Calculated properties

V5Cu [Cmmm] by PET-OMat-S (machine-learned potential) => isotropic shear modulus μ (Hill approximation) 45.39 GPa, Hill Young's modulus EH 124.7 GPa, polycrystalline Poisson's ratio ν (Hill average) 0.374, speed of sound (longitudinal, polycrystalline) 5.814 km/s, transverse elastic wave velocity in the polycrystal 2.610 km/s, Debye temperature from elastic constants 370.7 K
LaTaO4 [P2/c] by r2SCAN meta-GGA => bulk modulus K 147 GPa
In2Al5As6Sb [R3m], -2.25% (0001) biaxial strain, out-of-plane dimension fixed by r²SCAN+D3(BJ) => strain energy per atom 13.47 meV per atom, mean in-plane normal stress in the tension-positive convention -3.935 GPa
Hf2TiGeO8 [C222], with the lattice vectors of Hf2SnGeO8 by r2SCAN meta-GGA (remark: doubtful: two programs disagree under PBEsol) => lowest zone-centre optic mode frequency (negative when imaginary) 33.42 cm⁻¹
TlCu2InCl6 [R-3], at 1 gigapascals by DFT (PBEsol) (remark: without LO-TO splitting) => ω_max(Γ) 293 cm⁻¹
Cu2MnTiS2Se2 [Fmm2] by r²SCAN+rVV10 (remark: not the ground state) => E_f -0.86 eV per atom
HfMoS3Te [P3m1] by r²SCAN+SOC => density of states N(E) averaged over approximately EF ± 0.2 eV 0.505 states/eV per atom
GaAl4N5 [Imm2], -0.5% uniaxial strain parallel to [100] by r2SCAN meta-GGA => unit-cell parameter a 3.092 Å, unit cell dimension b 15.53 Å, c 4.405 Å, mass density 3.888 g/cc, mean distance to the closest neighbouring atom 1.892 Å, minimum distance from Ga to its nearest neighbors 1.941 Å